Simulation summary

compound  space group  case  theory  result
Ta₃VO₁₀  P4̄  -  PET-MAD-S 1.6 (machine-learned potential)  K0 59 GPa
4H-SnS₂  -  (0001) in-plane biaxial strain of +0.8%  PBE+D3  mean atomic volume 23 A^3/atom